r2SCAN gives Al self-diffusion along the coincidence interface of Al(111) with N-terminated TiN(111) (13:12 coincidence cell, rotation angle 16.1°, TiN strained by -1.7% and -1.7%) (remark: this method missed its lab check; an idealized interface; may depend on the cell's width; the interface's composition is only metastable; the clean interface may be only metastable) a formation energy of the Al vacancy of -0.55 eV.